Simulation summary

PBEsol run on FeCo8Se4S4 [I4/mmm] (remark: doubtful: the cell and its end members may not have kept one structure) finished: excess enthalpy over a mechanical mixture of Fm-3m FeCo8S8 and Fm-3m FeCo8Se8 = 25.55 meV per atom